DFT results

Ni substituting for Ru at the metastable form of the coincidence interface of RuAl(110) with O-terminated α-quartz SiO2(0001) (most stable site, one solute atom per 1.26 nm², matched at 10:6 surface cells, rotated by 0°, SiO2 strained by 1.1% and -1%) was studied in DFT-r2SCAN (remark: an idealized interface, with no sites tried inside the SiO2; the partner has distorted; the clean interface may be only metastable; the host has moments that may be an artifact; the interface was relaxed in a higher electronic state), where its Voronoi volume of the Ni solute equals 16.3 Å³.